When Sn2As12P7 [P-3, No. 147] is calculated with r2SCAN, the calculated bandgap energy is 0.0 eV. We ran r2SCAN on PdZrSi [Pnma, No. 62] and found that its signed spin polarisation of the current (majority +, minority −) is 0.0 %, its lowest Drude plasma frequency in any crystal direction is 0.94 eV, its largest principal plasma frequency is 1.23 eV, its ρλ product is 153.6 10⁻¹⁶ Ω m², its ρλ figure of merit along the optimum axis is 116.8 10⁻¹⁶ Ω m² and its ρλ along the worst axis is 192.6 10⁻¹⁶ Ω m². We ran r2SCAN on cubic K2SnBr6 [Fm-3m] and found that its density is 3.72 g/cm^3, its formation energy with respect to competing phases is 16 meV per atom and its cohesive energy per atom is 2.79 eV per atom. Experiment gives K2SnBr6 (phase not stated) a density of 3.783 g/cm³. When NbCa3LiN4 [P-1, No. 2] is calculated with r2SCAN with independent particles and HSE06's gap, where absorption reaches 1 per μm (remark: by direct transitions alone, 0.18 eV above the indirect gap), the photon energy at which the absorption coefficient reaches 1 μm⁻¹ is 3.32 eV.